Simulation summary

h-Al2Ti
functional: r2SCAN
shortest Al–Al bond length: 2.71 angstrom
minimum titanium–aluminum bond distance d_min: 2.72 angstrom

Cu3Se2TaTe2 (#35)
functional: r²SCAN+rVV10
minimum copper–selenium bond distance d_min: 2.44 angstrom
minimum tantalum–selenium bond distance d_min: 2.44 angstrom
minimum copper–tellurium bond distance d_min: 2.57 angstrom

AuBi2Sr (#63)
functional: r²SCAN+rVV10
minimum gold–bismuth bond distance d_min: 2.84 angstrom
shortest Bi–Bi bond length: 3.10 angstrom
minimum strontium–gold bond distance d_min: 3.37 angstrom

rutile ruthenia
functional: r2SCAN
minimum ruthenium–oxygen bond distance d_min: 1.94 angstrom

cubic perovskite F3HgRb
functional: r2SCAN
minimum mercury–fluorine bond distance d_min: 2.27 angstrom
minimum rubidium–fluorine bond distance d_min: 3.21 angstrom

BaDy2O4 (#62)
functional: r2SCAN
minimum dysprosium–oxygen bond distance d_min: 2.25 angstrom
minimum barium–oxygen bond distance d_min: 2.71 angstrom

Ba2CaO3 (#164)
functional: r2SCAN
minimum calcium–oxygen bond distance d_min: 2.52 angstrom
minimum barium–oxygen bond distance d_min: 2.72 angstrom

Ge2MgTe3 (#71)
functional: r²SCAN+rVV10
minimum germanium–tellurium bond distance d_min: 2.96 angstrom
minimum magnesium–tellurium bond distance d_min: 2.96 angstrom

CuMn2O8P2 (#2)
functional: r²SCAN+U
minimum phosphorus–oxygen bond distance d_min: 1.52 angstrom
minimum copper–oxygen bond distance d_min: 1.92 angstrom
minimum manganese–oxygen bond distance d_min: 2.10 angstrom

AlB6O18ScSr6 (#148)
functional: r2SCAN
minimum boron–oxygen bond distance d_min: 1.37 angstrom
minimum aluminum–oxygen bond distance d_min: 1.91 angstrom
minimum scandium–oxygen bond distance d_min: 2.13 angstrom
minimum strontium–oxygen bond distance d_min: 2.52 angstrom

cubic Ba2BiTaO6 (Fm-3m)
functional: r2SCAN
minimum tantalum–oxygen bond distance d_min: 1.99 angstrom
minimum bismuth–oxygen bond distance d_min: 2.32 angstrom
minimum barium–oxygen bond distance d_min: 3.05 angstrom

holmium(III) arsenate (HoAsO4) (#141)
functional: r2SCAN
minimum arsenic–oxygen bond distance d_min: 1.69 angstrom
minimum holmium–oxygen bond distance d_min: 2.28 angstrom

β-manganese monoselenide
functional: r2SCAN
minimum manganese–selenium bond distance d_min: 2.53 angstrom

huntite-type terbium aluminium borate
functional: r2SCAN
minimum boron–oxygen bond distance d_min: 1.37 angstrom
minimum aluminum–oxygen bond distance d_min: 1.86 angstrom
minimum terbium–oxygen bond distance d_min: 2.33 angstrom

NdRbSe2 (#166)
functional: r²SCAN+rVV10
minimum neodymium–selenium bond distance d_min: 2.98 angstrom
minimum rubidium–selenium bond distance d_min: 3.43 angstrom

CsMo2O8V (#164)
functional: r²SCAN+U
minimum molybdenum–oxygen bond distance d_min: 1.72 angstrom
minimum vanadium–oxygen bond distance d_min: 1.98 angstrom
minimum cesium–oxygen bond distance d_min: 3.28 angstrom

Sr3ZnO4 (Cmmm)
functional: r2SCAN
minimum zinc–oxygen bond distance d_min: 2.24 angstrom
minimum strontium–oxygen bond distance d_min: 2.43 angstrom

AgInS4Sn (#74)
functional: r2SCAN
minimum silver–sulfur bond distance d_min: 2.49 angstrom
minimum tin–sulfur bond distance d_min: 2.56 angstrom
minimum indium–sulfur bond distance d_min: 2.62 angstrom

BaO12Ru3 (#161)
functional: r2SCAN
minimum ruthenium–oxygen bond distance d_min: 1.68 angstrom
minimum barium–oxygen bond distance d_min: 2.70 angstrom

F12Fe3K4 (#12)
functional: r²SCAN+U
minimum iron–fluorine bond distance d_min: 1.88 angstrom
minimum potassium–fluorine bond distance d_min: 2.66 angstrom

AlCCo2La2 (#71)
functional: r2SCAN
minimum cobalt–carbon bond distance d_min: 1.77 angstrom
minimum cobalt–aluminum bond distance d_min: 2.45 angstrom
minimum lanthanum–carbon bond distance d_min: 2.72 angstrom

InO6Sr2Ta (#225)
functional: r2SCAN
minimum tantalum–oxygen bond distance d_min: 1.97 angstrom
minimum indium–oxygen bond distance d_min: 2.12 angstrom
minimum strontium–oxygen bond distance d_min: 2.89 angstrom

LiFeMoO4Cl (P21/m)
functional: r²SCAN+U
minimum molybdenum–oxygen bond distance d_min: 1.74 angstrom
minimum iron–oxygen bond distance d_min: 2.02 angstrom
minimum lithium–oxygen bond distance d_min: 2.08 angstrom
minimum iron–chlorine bond distance d_min: 2.50 angstrom

FeNbTe2 (#53)
functional: r²SCAN+rVV10
shortest Fe–Fe bond length: 2.41 angstrom
minimum iron–tellurium bond distance d_min: 2.61 angstrom
minimum iron–niobium bond distance d_min: 2.67 angstrom

Cr2H6In3O14Rb (#166)
functional: r2SCAN
minimum oxygen–hydrogen bond distance d_min: 0.97 angstrom
minimum chromium–oxygen bond distance d_min: 1.62 angstrom
minimum indium–oxygen bond distance d_min: 2.13 angstrom
minimum rubidium–oxygen bond distance d_min: 2.99 angstrom

Ba2Cu2F12Rh (#2)
functional: r2SCAN
minimum copper–fluorine bond distance d_min: 1.85 angstrom
minimum rhodium–fluorine bond distance d_min: 1.93 angstrom
minimum barium–fluorine bond distance d_min: 2.69 angstrom

O6PrSbSr2 (#14)
functional: r2SCAN
minimum antimony–oxygen bond distance d_min: 1.99 angstrom
minimum praseodymium–oxygen bond distance d_min: 2.35 angstrom
minimum strontium–oxygen bond distance d_min: 2.52 angstrom

Zn4OS3 (P-43m)
functional: r2SCAN
minimum zinc–oxygen bond distance d_min: 2.04 angstrom
minimum zinc–sulfur bond distance d_min: 2.32 angstrom

AsCaPSrZn (#36)
functional: r2SCAN
minimum zinc–arsenic bond distance d_min: 2.53 angstrom
minimum zinc–phosphorus bond distance d_min: 2.55 angstrom
minimum calcium–arsenic bond distance d_min: 2.88 angstrom
minimum strontium–arsenic bond distance d_min: 3.12 angstrom

galena (lead monosulfide) (#225)
functional: r²SCAN+rVV10
minimum lead–sulfur bond distance d_min: 2.97 angstrom

InY2 (#194)
functional: r2SCAN
minimum yttrium–indium bond distance d_min: 3.12 angstrom
shortest Y–Y bond length: 3.38 angstrom

zinc phosphorus triselenide (Zn2P2Se6) (#148)
functional: r²SCAN+rVV10
minimum phosphorus–selenium bond distance d_min: 2.19 angstrom
minimum zinc–selenium bond distance d_min: 2.67 angstrom